Crystal	Symmetry	System	Method	Remark	Result
Cr12AlGaGe2	Fm-3	-	SevenNet-0 (machine-learned potential)	-	isotropic shear modulus μ (Hill approximation) 49.45 GPa; E_VRH 138.0 GPa; highest phonon frequency at q = 0 for the cell used in the calculation 372.5 cm^-1; enthalpy of mixing ΔH_mix from the Pm-3 end members Cr6GaGe and Cr6AlGe -2.149 meV/atom; polycrystalline Poisson's ratio ν (Hill average) 0.396; speed of sound (longitudinal, polycrystalline) 6.212 km s⁻¹
Nb3Co8Al	P3m1	V_Nb^{0} (next to 12 Co and 4 Nb), 36-atom cell	r²SCAN	-	mean radial displacement of the defect's first coordination shell (positive outward) -0.046 Å; maximum host-atom displacement 0.197 Å
Ba2Ir3AgSn4	C222	Al substituting for Sn (site 1 of 3), 1 in 12	r²SCAN	-	electronic DOS in a window of about ±0.4 eV centered on the Fermi energy 0.652 states/eV per atom
Fe2Co7Al3	Immm	-	PET-OMat-S (machine-learned potential)	-	polycrystalline transverse sound velocity 3.429 km s⁻¹; Debye temperature from elastic constants 505.7 K
HfPt2S6	R-3	-	r2SCAN+D3(BJ)-ATM	-	volume 20.7 Å3/atom
La3Ag3In	P-1	(001) surface, 14.6 Å film	HSE	doubtful: it includes the strain energy of another functional's geometry	surface energy per unit area 0.77 J m-2
Ge2Si3C3	Pm	B_Ge (site 2 of 2), 1 in 8	GFN1-xTB (tight binding)	-	electronic DOS in a window of about ±0.4 eV centered on the Fermi energy 0.083 states/eV per atom
SrMnF5	C2/c	Br substituting for F (site 1 of 3), 1 in 20	GGA-PBEsol	not the ground state	total spin moment ms of the cell 16 μ_B; maximum site-projected spin moment 3.309 μ_B
La3CuO6	-	(110)-oriented slab, about 10 Å thick (on the ordered crystal's own axes), with S for the outermost O	GGA-PBEsol	-	ionization potential (IP) 5.67 eV
LaRuAsO	P4/nmm	-	WC	-	electronic DOS in a window of about ±0.4 eV centered on the Fermi energy 0.322 states/eV per atom
Ba3Mn2CoO9	R3m	-	AM05	-	electronic DOS in a window of about ±0.4 eV centered on the Fermi energy 0.416 states/eV per atom; spin polarization near EF -35.33 %; maximum site-projected spin moment 2.471 μ_B
CePdSb	P63/mmc	(11-20) surface, 6.8 Å film	PET-OMat-S (machine-learned potential)	-	surface energy per unit area 0.87 J m-2
ScMnSi	P4/nmm	-	HSE	-	magnetization M 1.29 μ_B/atom
Nb3N	Pnma	Hf_Nb (14-fold site), 1 in 24	PET-OMAD-S (machine-learned potential)	-	substitution energy E_sub -0.47 eV
RbTl3Ta2S2Br10	Pmm2	-	r²SCAN	-	average distance d_avg from Rb to the 12 nearest atoms 3.701 Å
Zr4Ti2Ni9	Cm	-	HSE	-	calculated electronic band gap 0.00 eV